Computed values

## Na2Pb3ThTe6 (C2/m)
r2SCAN+rVV10 results
energy above hull: 13 meV/atom
cohesive energy: 3.65 eV/atom
density: 6.85 g/cm³
formation energy with spin-orbit coupling: -0.856 eV/atom